Calculated properties

Crystal & Symmetry & System & Method & Remark & Result \\
\hline
Ga2La2N2PdPt & P-4m2 & (1+1) SL & PET-OMat-S (machine-learned potential) & - & V/N 18 Å^3/atom \\
CNbSe2Ta & - & free-standing 2D crystal & HSE06+D3(BJ) & doubtful & density of states within about 0.2 eV of the Fermi energy 0.179 states/eV per atom \\
V3Cr3Au2 & R32 & 1 + 1 superlattice & WC & - & density of states within about 0.4 eV of the Fermi energy 1.311 states/eV per atom; spin polarisation of the electronic states near the Fermi level -9.30 %; maximum spin magnetic moment on a single atom 0.731 μB \\
AgNb5 & Cmmm & - & r2SCAN & - & volumetric mass density 8.890 g/cm^3; average nearest-neighbor distance 2.796 angstrom; lattice constant a 4.687 angstrom; lattice parameter b 13.53 angstrom; lattice constant c 3.372 angstrom; mean interatomic distance between silver and its 14 nearest neighbouring atoms 3.052 angstrom \\